DFT results

We ran PBEsol on TiWTaC3 [#12] and found that its ΔEf is -0.56 eV per atom.